First-principles data

- K2La2Bi2O (I4/mmm): r²SCAN+rVV10 theoretical density 5.59 g/cm3, signed distance to the hull of all other phases (positive above) 82 meV/atom, cohesive energy 4.11 eV atom⁻¹, density of states at the Fermi level 0.14 per eV per atom
- titanium diphosphate (P2_1): r²SCAN+rVV10 theoretical density 2.87 g/cm3, signed distance to the hull of all other phases (positive above) 12 meV/atom, cohesive energy 5.91 eV atom⁻¹ [experiment: TiP2O7 (cubic, Pa-3): density = 3.106 g/cm³ (x-ray data)]